Computed values

With DFT-PBEsol, we obtain for Nb₃Co₈Al [R3m, No. 160] a mean density of states in a window of roughly ±0.4 eV centred on E_F of 1.407 states/eV per atom, a spin polarisation near the Fermi level of -8.32 % and a largest local spin magnetic moment μ_spin of 0.244 μ_B.
Calculations on NbW2MoSe8 [Pmm2] (+1.5% biaxial strain in the (010) plane, other dimensions held) with PBE+D3(BJ) (remark: doubtful: the average over energy may be far from the value at the Fermi level itself, and can even change the other way) yield a mean density of states in a window of roughly ±0.4 eV centred on E_F of 0.259 states/eV per atom.
With DFT-PBEsol, we obtain for Ti₂Nb₃CrN₆ [P3m1, No. 156] (+2% axial strain along [11-20] at fixed cross-section) a mean density of states in a window of roughly ±0.4 eV centred on E_F of 0.442 states/eV per atom, a spin polarisation near the Fermi level of -0.79 %, a largest local spin magnetic moment μ_spin of 2.236 μ_B, an energy relative to the unstrained structure of 6.069 meV atom⁻¹ and a stress along the uniaxial loading direction (positive for tension) of 10.00 GPa.
With DFT-PBEsol, we obtain for Re₂MoO₉ [Cmmm, No. 65] (remark: doubtful) a mean density of states in a window of roughly ±0.4 eV centred on E_F of 0.298 states/eV per atom.
With DFT-PBE, we obtain for Co₆Cu [P-3m1, No. 164] a mean density of states in a window of roughly ±0.4 eV centred on E_F of 0.890 states/eV per atom, a spin polarisation near the Fermi level of -50.02 % and a largest local spin magnetic moment μ_spin of 1.653 μ_B.
With DFT (LDA), we obtain for Th2Zn17 [R-3m] a mean density of states in a window of roughly ±0.4 eV centred on E_F of 0.257 states/eV per atom.
With DFT-PBEsol, we obtain for ordered Zr₀.₅Hf₀.₅Si₂ [P2/c, No. 13] a mean density of states in a window of roughly ±0.4 eV centred on E_F of 0.333 states/eV per atom.
With DFT (LDA), we obtain for TaMo₃S₈ [P-6m2, No. 187] (+1.5% uniaxial deformation along [0001]) a mean density of states in a window of roughly ±0.4 eV centred on E_F of 0.174 states/eV per atom.
With LAK, we obtain for ordered Ta₀.₅Nb₀.₅N [P-6, No. 174] ((0001) biaxial strain, ε = -1.5%) a mean density of states in a window of roughly ±0.4 eV centred on E_F of 0.103 states/eV per atom.
Calculations on ordered W₀.₅Mo₀.₅N [P3m1, No. 156] ((0001) biaxial strain, ε = +2%) with DFT-PBEsol yield a mean density of states in a window of roughly ±0.4 eV centred on E_F of 0.391 states/eV per atom, an energy relative to the unstrained structure of 17.73 meV atom⁻¹ and a mean in-plane stress σ_∥ (positive = tensile) of 13.74 GPa.
With SCAN, we obtain for Pd₂Ag₇Cu₃Sn₄ [Pm, No. 6] (-1.2% uniaxial deformation along [001]) a mean density of states in a window of roughly ±0.4 eV centred on E_F of 0.296 states/eV per atom.
With AM05, we obtain for ZrV₅CN₅ [P3m1, No. 156] (ε_biax = +2% in the (0001) plane, all other strains zero) a mean density of states in a window of roughly ±0.4 eV centred on E_F of 0.502 states/eV per atom.
Calculations on TiPt₄Te₆Se₄ [P3m1, No. 156] with r2SCAN+rVV10 yield a mean density of states in a window of roughly ±0.4 eV centred on E_F of 0.332 states/eV per atom.
Calculations on Tl₈WSSe₆ [P3m1, No. 156] with DFT (LDA) yield a mean density of states in a window of roughly ±0.4 eV centred on E_F of 0.486 states/eV per atom.
Calculations on FeTeO₄ [Cmmm, No. 65] with DFT-r2SCAN (remark: not the ground state; doubtful) yield a mean density of states in a window of roughly ±0.4 eV centred on E_F of 0.283 states/eV per atom and a spin polarisation near the Fermi level of -67.44 %.
Calculations on Mg₅Cu₂O₇ [C2/m, No. 12] with optB86b-vdW yield a mean density of states in a window of roughly ±0.4 eV centred on E_F of 0.284 states/eV per atom, a spin polarisation near the Fermi level of -26.18 % and a largest local spin magnetic moment μ_spin of 0.367 μ_B.
With DFT-r2SCAN, we obtain for ordered Ta₁.₆Nb₀.₄C [C2/m, No. 12] (+1.5% uniaxial deformation along [100]) a mean density of states in a window of roughly ±0.4 eV centred on E_F of 0.268 states/eV per atom.
With DFT-PBEsol, we obtain for one-dimensional long-period superstructure PdCu₃ [P4/mmm, No. 123] ([001]–[100] shear strain: +5.4%) a mean density of states in a window of roughly ±0.4 eV centred on E_F of 0.307 states/eV per atom, an energy relative to the unstrained structure of 10.71 meV atom⁻¹ and a shearing stress (τ) of 5.196 GPa.
Calculations on TaGeC₂ [P3m1, No. 156] with DFT-PBE yield a mean density of states in a window of roughly ±0.4 eV centred on E_F of 0.189 states/eV per atom.
Calculations on Nb₂MoN₃ [P-6m2, No. 187] with PW91 yield a mean density of states in a window of roughly ±0.4 eV centred on E_F of 0.364 states/eV per atom.
Calculations on MnFe₅Ni₆ [P4/mmm, No. 123] ((001) biaxial strain, ε = -3%) with DFT-PBEsol yield a mean density of states in a window of roughly ±0.4 eV centred on E_F of 1.000 states/eV per atom, a spin polarisation near the Fermi level of -4.18 %, a largest local spin magnetic moment μ_spin of 2.413 μ_B, an energy relative to the unstrained structure of 20.52 meV atom⁻¹ and a mean in-plane stress σ_∥ (positive = tensile) of -9.940 GPa.
Calculations on La₁₁Ni₄In₉ [Cmmm, No. 65] with r2SCAN+SOC yield a mean density of states in a window of roughly ±0.4 eV centred on E_F of 0.641 states/eV per atom.
With DFT (LDA), we obtain for Si₈C₇Ge [P3m1, No. 156] a mean density of states in a window of roughly ±0.4 eV centred on E_F of 0.119 states/eV per atom.
Calculations on ordered HfSTe₀.₅Se₀.₅ [P3m1, No. 156] with PBE+D3(BJ) yield a mean density of states in a window of roughly ±0.4 eV centred on E_F of 0.163 states/eV per atom.
With DFT-PBEsol, we obtain for CsCl-type lead(II) selenide (remark: doubtful) a mean density of states in a window of roughly ±0.4 eV centred on E_F of 0.389 states/eV per atom.
Calculations on NaGe5 [P-421m] (+1% uniaxial strain along [110]) with DFT-PBEsol yield a mean density of states in a window of roughly ±0.4 eV centred on E_F of 0.204 states/eV per atom and a stress along the uniaxial loading direction (positive for tension) of 1.275 GPa.
With DFT-PBE, we obtain for body-centered cubic lithium metal (starting from a body-centered cubic lattice) a mean density of states in a window of roughly ±0.4 eV centred on E_F of 0.480 states/eV per atom.
Calculations on Ta₂Nb₃TiC₆ [Pm, No. 6] (-3.6% axial strain along [010] at fixed cross-section) with DFT-r2SCAN yield a mean density of states in a window of roughly ±0.4 eV centred on E_F of 0.315 states/eV per atom, an energy relative to the unstrained structure of 29.81 meV atom⁻¹ and a stress along the uniaxial loading direction (positive for tension) of -24.45 GPa.
With WC, we obtain for TaMn2 [P63/mmc] (-0.8% biaxial strain in the (0001) plane) a mean density of states in a window of roughly ±0.4 eV centred on E_F of 1.389 states/eV per atom.
Calculations on TaPt4S10 [C2/m] (-3% biaxial strain in the (100) plane, other dimensions held) with PBE+D3(BJ) (remark: doubtful) yield a mean density of states in a window of roughly ±0.4 eV centred on E_F of 0.258 states/eV per atom.
Calculations on WCo2Al [Fm-3m] (spins alternating (111) planes) with DFT-PBE yield a mean density of states in a window of roughly ±0.4 eV centred on E_F of 1.214 states/eV per atom, a largest local spin magnetic moment μ_spin of 0.476 μ_B and an energy relative to the ferromagnetically initialized state of 66.42 meV per Co atom.
Calculations on AuAg₁₂In₃ [Pmmm, No. 47] (+1.6% axial strain along [010] at fixed cross-section) with LAK yield a mean density of states in a window of roughly ±0.4 eV centred on E_F of 0.276 states/eV per atom.